{"compound": "rhombohedral ordered Ge0.2Si0.8C", "space_group": "R3m, No. 160", "method": "GGA-PBE", "electron band mass [mₑ]": 0.33}
{"compound": "tetragonal Zr2LaKO6", "space_group": "P4/mmm, No. 123", "system": "under 5 GPa", "method": "GGA-PBEsol", "electron band mass [mₑ]": 0.55}
{"compound": "cubic Ti2CaBaO6", "space_group": "Fm-3m, No. 225", "system": "(001) plane strained biaxially by +1.2%", "method": "GGA-PBEsol", "electron band mass [mₑ]": 0.55}
{"compound": "AgTaO3", "space_group": "Pm-3m", "system": "-3% biaxial strain in the (001) plane, other dimensions held", "method": "r²SCAN", "electron band mass [mₑ]": 0.36}
{"compound": "tetragonal AlSc2YN4", "space_group": "I-4m2, No. 119", "system": "(001) biaxial strain, ε∥ = +1.5%, ε⊥ = 0", "method": "GGA-PBEsol", "electron band mass [mₑ]": 0.23}
{"compound": "cubic B4PN3", "space_group": "P-43m, No. 215", "method": "r²SCAN", "electron band mass [mₑ]": 0.34}
{"compound": "WMo3Se8", "space_group": "Imm2", "method": "r2SCAN+rVV10", "remark": "doubtful", "electron band mass [mₑ]": 0.55}
{"compound": "monoclinic PbSbS2Br", "space_group": "C2/m, No. 12", "system": "+2% uniaxial strain parallel to [100]", "method": "GGA-PBE", "electron band mass [mₑ]": 0.32}
{"compound": "monoclinic ordered Sc0.5In0.5N", "space_group": "C2/m, No. 12", "system": "(001) plane strained biaxially by +3%", "method": "r²SCAN", "electron band mass [mₑ]": 0.18}
{"compound": "HfZr2GeO8", "space_group": "Imm2", "method": "GGA-PBE", "electron band mass [mₑ]": 0.64}
{"compound": "monoclinic Al5Ga2As7", "space_group": "C2, No. 5", "system": "(100) biaxial strain, ε∥ = +3%, ε⊥ = 0", "method": "GGA-PBEsol", "electron band mass [mₑ]": 0.07}
{"compound": "wurtzite aluminum antimonide", "space_group": "P6_3mc, No. 186", "system": "(0001) plane strained biaxially by +1.5%", "lab value": "unstrained AlSb (F-43m): electron mass 0.3 m_e (optical)", "method": "optB88-vdW", "electron band mass [mₑ]": 0.15}